With TM, we obtain for Nb3Mo3Al2 [Pmm2] a calculated VBM–CBM gap of 0.00 eV.
With DFT-HSE06, we obtain for CoPt3Al4 [R3, #146] (at 3 GPa) a calculated VBM–CBM gap of 0.00 eV.
Calculations on CaVZnF6 [P312] (+3.6% biaxial strain in the (0001) plane, other dimensions held) with DFT-HSE06 yield a calculated VBM–CBM gap of 2.79 eV.
Calculations on Hg4SSeTe2 [I-42m] (-2.4% uniaxial strain along [110]) with SCAN yield a calculated VBM–CBM gap of 0.00 eV.
Calculations on TiMoZnAl [Pmmm, #47] (on the lattice of TiMoAuAl) with DFT-HSE06 yield a calculated VBM–CBM gap of 0.00 eV.
With r²SCAN+rVV10, we obtain for Nb5Fe [P4/mmm, #123] (+1.6% biaxial strain in the (001) plane) a calculated VBM–CBM gap of 0.00 eV.
Calculations on TlSiS3 [P-31m, #162] (+1% biaxial strain in the (0001) plane) with HSE06+D3(BJ) yield a calculated VBM–CBM gap of 0.90 eV.
Calculations on PtGe2 [Pnnm, #58] (on the lattice of PtSi2) with DFT (LDA) yield a calculated VBM–CBM gap of 0.00 eV. Experimentally, unstrained PtGe2 (Pnnm) has a band gap of 0 eV (metallic, no gap).
With r²SCAN+SOC, we obtain for TiRu3 [Pm-3m, #221] (on the lattice of TiCo3) a calculated VBM–CBM gap of 0.00 eV.
Calculations on HfCl2I2 [P2/c, #13] with r²SCAN+D3(BJ) yield a calculated VBM–CBM gap of 2.75 eV.
Calculations on K2HgSiSe4 [I-42m, #121] (-1.2% uniaxial strain along [001]) with M11 yield a calculated VBM–CBM gap of 7.17 eV.
With DFT-PBEsol, we obtain for Cu3Au-type Pt3In (-0.8% biaxial strain in the (111) plane) a calculated VBM–CBM gap of 0.00 eV. As measured, unstrained Pt3In (Cu3Au type, Pm-3m) has a band gap of 0 eV (a metal, no gap).
Calculations on K2Cd2OSe2 [C2/m, #12] (+3% biaxial strain in the (010) plane) with MS-PBEl yield a calculated VBM–CBM gap of 1.53 eV.
Calculations on Pb3ZnSTe3 [R3m, #160] with MS2 (remark: doubtful: the gap is so narrow that the bands may be crossed or inverted) yield a calculated VBM–CBM gap of 0.08 eV.
Calculations on MgBi2HfO6 [R3, #146] (+3% shear strain between [11-20] and [0001]) with DD-RSH-CAM (remark: doubtful: the k-points may have missed a band edge, or a crossing of bands) yield a calculated VBM–CBM gap of 5.20 eV.
Calculations on Cd3ZnTe3S [Pmm2] (+2% uniaxial strain along [001], other dimensions held) with DFT-HSE06 yield a calculated VBM–CBM gap of 1.16 eV.
Calculations on PtCd2 [Fm-3m, #225] with HISS yield a calculated VBM–CBM gap of 0.00 eV.
Calculations on SrCO3 [Imm2] with DFT-HSE06 yield a calculated VBM–CBM gap of 6.31 eV.
With evGW@r²SCAN, we obtain for KNaTl2I4 [P2/m, #10] (+3% uniaxial strain along [100], other dimensions held) a calculated VBM–CBM gap of 4.90 eV.
Calculations on Ga2AlP3 [I-4m2, #119] (+1.5% biaxial strain in the (001) plane) with WC yield a calculated VBM–CBM gap of 1.35 eV.
Calculations on K2SrSnTe4 [I-42m, #121] (+1.5% uniaxial strain along [100], other dimensions held) with DFT (LDA) yield a calculated VBM–CBM gap of 0.77 eV.
With r²SCAN0, we obtain for CsNaHgSe2 [I-4m2, #119] a calculated VBM–CBM gap of 2.19 eV.
Calculations on In4TeSe2S [Cm] (-3% biaxial strain in the (100) plane) with DFT (LDA) yield a calculated VBM–CBM gap of 0.74 eV.
Calculations on Sr2ZnAl6 [C2/m, #12] with DFT-HSE06 yield a calculated VBM–CBM gap of 0.00 eV.